Crystal  Symmetry  Method  V/N [Å³/atom]
CuBiSbCl  P3m1  PBE+D3(BJ)  29.4
CsAuC2N2  No. 148  SevenNet-0 (machine-learned potential)  31.5